Computed values

formula  symmetry  case  functional  remark  result
bilayer of BiTeCl (Te-Bi-Cl from the bottom) midway between AbC AcB and AbC BaC stacking  -  sites lettered from the bottom, anions in capitals  rev-vdW-DF2  not checked against measurements  electrostatic potential difference (vacuum above minus vacuum below) -1949.1 mV
fluorinated (111)-oriented bixbyite Y2O3 surface with 3.1 μ-F per nm²  -  surface Y atom (bonded to 5 O, and to 2 O of the adsorbate; 1.4 Å below the adsorbate-free surface's top heavy atom) beside reacted acetylacetone (enol) (split into C5H7O2 (on Y) and H (on O)), coverage 0.52 per nm²  r2SCAN ΔSCF on r2SCAN+rVV10 geometries  its lab check passed, but had no case like this; its calibration, in a metal, may not carry over; other products may be lower; less sure for a transition metal in a compound  binding energy E_b of the yttrium 3d5/2 level with respect to the vacuum level of the surface without adsorbates (calibrated to one measured line) 161.41 eV
the gas-phase ion-pair formation e⁻ + MnCp(CO)(CNMe) → MnCp(CNMe)⁻ + CO⁺ + e⁻  -  CNMe: methyl isocyanide  r2SCAN-D4//ωB97X-D3(BJ)  not checked against measurements; a ground state's spin is unsure  E_th (thermochemical, 0 K) 15.08 eV
reaction Ni(acac)2* → Ni(acac)* + acac* on Ni/Si-terminated NiSi(111) precovered with 2.6 Si per nm²  -  1.54 nm² cell, acac: acetylacetonate  r2SCAN+rVV10//rev-vdW-DF2  the same calculation in rev-vdW-DF2 missed its lab check on clean surfaces' barriers; DFT didn't follow the whole path  activation energy from the adsorbed reactant 0.09 eV; transition-state energy referenced to the vapour-phase reactant -2.28 eV
zinc-blende gallium(III) antimonide  F-43m  Re_Ga, with the pure elements as reservoirs  DFT-HSE06  an unsure finite-size correction; a hybrid suits this metal reservoir poorly; not checked against measurements  formation energy (E_F = E_g/2) 3.46 eV; stable charge state q at midgap E_F 0.00 e; defect formation energy ΔH_D,q (q = 0, E_F = E_V) 3.46 eV; defect formation energy ΔH_D,q (q = -1, E_F = E_V) 4.28 eV
(Mg, Sn)-codoped w-GaN with Mg on 12.5% and Sn on 12.5% of cation sites  -  stress-free, one quasi-random Ga36Mg6Sn6N48 cell  r2SCAN+rVV10  -  effective coordination number of N 3.9; average first-shell bond length of N 1.973 Å
zinc-blende indium monophosphide  -  O_P-Sn_In pair, charge 0, atom: In with 1 O at 2.17 Å and 3 P at 2.55 to 2.59 Å, 2.2 Å from the defect  HSE06 ΔSCF on r2SCAN geometries  such values missed their lab check, which had only other elements; one k-point can split like atoms by about 0.3 eV  In 3d core-level shift relative to the perfect crystal 0.20 eV
antipolar o-Hf0.5Zr0.5O2 (Pbca) with Ce substituted at 12.5% of the cation sites  -  clamped to the polar phase's (111) plane at 0% biaxial strain, in its own lowest orientation, one quasi-random Hf14Zr14Ce4O64 cell  DFT-r2SCAN  not checked against measurements  smallest pseudocubic lattice constant 5.098 Å; intermediate edge length of the pseudocubic cell 5.141 Å; largest pseudocubic lattice parameter 5.290 Å
Zr(CH3)2Cp2 adsorbed on Al-terminated D023-ZrAl3(110)  -  -  RPBE//rev-vdW-DF2  the same calculation in rev-vdW-DF2 missed its lab check  chemisorption or physisorption energy (negative if bound) 0.20 eV; E_f [reference phases: Zr(s), CH4(g), H2(g)] 12.80 eV
the reaction CH3* → CH2* + H* on Al-terminated Al3Ti(110) precovered with 8.6 CH3 per nm²  -  1.4 nm² cell  optB88-vdW//rev-vdW-DF2  the same calculation in rev-vdW-DF2 missed its lab check on clean surfaces' barriers; the surface itself rearranges; the layer rearranges into a lower form than its reference; an adsorbed state may be short-lived; the layer has a lower arrangement that the search missed; the layer is metastable; only an estimate, as no saddle converged  E_a of the reverse step, with the products adsorbed apart as the reference 1.15 eV
diamond (carbon)  -  C_i, charge +1, D2 but nearly D2d symmetry, local vibrational mode: the highest of 2, mainly a stretch of C-C  PBEsol at r2SCAN's lattice  -  harmonic wavenumber ν̃ 1861 cm-1
amorphous In-Ga-O with In:Ga = 3:1  -  O atom (bonded to 2 In and 1 Ga; 2.87 Å from the defect) at an O vacancy holding one H (charge +1; as H on metal; the missing O was bonded to 4 In; nearest metals In at 2.2 Å, In at 2.4 Å, In at 2.6 Å, In at 2.7 Å and Ga at 2.9 Å)  HSE06 on r2SCAN geometries  such values missed their lab check; a learned potential made the glass  ¹⁷O quadrupole coupling C_Q (eQV_zz/h) 6.06 MHz